HSE06 on r2SCAN geometries gives an interstitial Ru atom in a-SiO2 with an OH:Si ratio of 1:6 (charge state q = 0, arithmetic mean over cells) (remark: not checked against measurements; the glass is a bond-switching model; a lower path may be missing) a barrier to migrate 10 Å from its lowest site of 2.15 eV.
ωB97M-V/C-PCM//B3LYP-D4 predicts that the aqueous cleavage of the Ge-Sn bond of GeF3-SnH3 (a cluster model of GeSn) by HF (3 further explicit waters, etchant at 1 mol/L, an alternative to the lowest path found, associative path) (remark: this method missed its lab check; rough, as a constrained structure stands in for a saddle) has a Gibbs energy barrier at 25 °C (largest rise from the reactants or any minimum reached first) of 195.8 kJ/mol.
HSE06 predicts that Yb-doped wurtzite AlN with Yb on 4.17% of cation sites (fully relaxed, single Al46Yb2N48 SQS, single domain) (remark: not checked against measurements) has a piezoelectric constant e33 of 1.61 C/m², a piezoelectric constant e31 of -0.62 C/m², a piezoelectric constant e15 of -0.33 C/m² and a piezoelectric constant e31,f of a clamped film of -1.15 C/m².
RPBE-D3//r2SCAN+rVV10 gives Pt(MeCp)Me3 adsorbed on Si(110), with one H on each top Si atom (coverage 0.80 per nm², intact) (remark: not checked against measurements) an adsorption energy (negative if bound) of -0.49 eV.
a mean-field microkinetic model on r2SCAN+rVV10//rev-vdW-DF2 (worse than guessing on published processes) gives thermal ALD of RhAl on Al/Rh-terminated RhAl(110) from [RhCl(CO)2]2, then Al(N(CH3)2)3, then H2 (doses: 10 Pa for 2 s then 100 Pa for 10 s then 100 Pa for 10 s, with 5 s purges) (remark: this model missed its lab check; growth from the precursor alone may be false; the model has no sink for the precursor's carbon, so any that stays limits growth; unlimited, CVD-like growth from an endless supply of gas) a net Al growth per cycle (300 °C) of 45 atoms/nm² and a net Rh growth per cycle (300 °C) of 33 atoms/nm².
HSE06 (relaxed in HSE06) gives the N_O defect in a-In-Ga-Zn-O with a cation ratio of In:Ga:Zn = 3:1:2 (O site originally coordinated by Ga (1.80 Å) and two In (2.07 and 2.24 Å)) (remark: a learned potential made the glass; not checked against measurements, and a related check on crystals missed; one site in one model) an effective correlation energy U of -0.41 eV.
r2SCAN on r2SCAN+rVV10 geometries gives a C atom (in C4H9AlO; bonded to 3 H and C; one of 2 alike) of the adsorbed product of the step O-AlMe(OiPr)* + H → O-Al(OiPr)(CH2)* + H2 (earlier: AlMe2(OiPr) monomer binds at O-H and loses Me as CH4) on OH-terminated α-cristobalite SiO2(101) bearing 4.9 single Si–OH groups per square nanometer (at a coverage of 0.61/nm²) (remark: the product may have lower forms) a Bader charge of C (ground state) of -0.03 e, a Bader charge of C (with the core hole, counting its charge) of -1.08 e and an adsorbate's gain of Bader electrons with the core hole (which overstates the charge transfer) of 0.06.
r2SCAN+rVV10 gives a supported Mo_2 cluster on surface-fluorinated α-Al2O3(0001) carrying 15.3 bridge-bonded F atoms/nm² (unreacted on the surface) (remark: this method missed its lab check) an energy of the heaped or upright form less the flat-lying form of 0.01 eV.
scalar-relativistic r2SCAN predicts that a pair of neutral O and Sb atoms in vacuum (different orbitals for different spins, lowest state found) has an expectation value of S² (0.5 Å apart) of 3.76, an expectation value of S² (0.6 Å apart) of 3.76, an expectation value of S² (0.7 Å apart) of 0.76, an expectation value of S² (0.8 Å apart) of 0.76, an expectation value of S² (0.9 Å apart) of 3.75 and an expectation value of S² (1 Å apart) of 3.75.
r2SCAN-D4//ωB97X-D3(BJ) gives the pre-reaction complex of the gas-phase protolysis ZnCl2 + CH3OH → Zn(CH3O)Cl + HCl (2S+1 = 1) (remark: not checked against measurements) an enthalpy at 298 K relative to the separated reactants of -74.4 kJ/mol.
harmonic transition-state theory on r2SCAN+rVV10//rev-vdW-DF2 predicts that the reaction WO2Cl2* + BH2* → WO2Cl* + BH2Cl* on W(110) (remark: the same calculation in rev-vdW-DF2 missed its lab check on barriers; an earlier saddle may be higher) has a log10 of the backward rate constant in s⁻¹ (300 °C, per site at unit coverages) of 8.2.
HSE06 predicts that interstitial O in amorphous Ga-Zn oxide (Ga:Zn = 2:1) (at a site where it rests at charge 0 as a peroxide ion, with O bonded to Ga at 2.06 Å, Ga at 2.22 Å, and O bonded to Ga at 1.95 Å, Ga at 2.08 Å) (remark: a learned potential made the glass; not checked against measurements, and a related check on crystals missed; one site in one model) has a transition level above valence band (0/-2) of 1.49 eV.